Calculated properties

alpha-Gd2NCl3; r²SCAN; largest spin magnetic moment in an atom-centered sphere: 6.85 Bohr magnetons; average spin splitting in the highest 1 eV of occupied states: 0.014 eV; average spin splitting in the lowest 1 eV of unoccupied states: 0.003 eV; altermagnetic stabilisation energy, min E_other − min E_AM: 0.0 meV per magnetic atom
BaSr2RhO6 (P21/c); r²SCAN; largest spin magnetic moment in an atom-centered sphere: 1.30 Bohr magnetons; altermagnetic stabilisation energy, min E_other − min E_AM: -4.3 meV per magnetic atom
AgMnS2 (Cm); r²SCAN; largest spin magnetic moment in an atom-centered sphere: 3.68 Bohr magnetons
TiCrSi (P4/nmm); r²SCAN; largest spin magnetic moment in an atom-centered sphere: 2.51 Bohr magnetons